Calculated properties

compound	symmetry	case	method	DMFT gap in the paramagnetic phase [eV]	max. long-lived local moment mz (DMFT, PM phase) [μB]	largest instantaneous local magnetic moment along one axis from DMFT [μB]
Mn3La5N8	No. 47	double counting: following, kelvin: 600	PBEsol+DMFT at 600 K, paramagnetic	0.0	3.70	3.87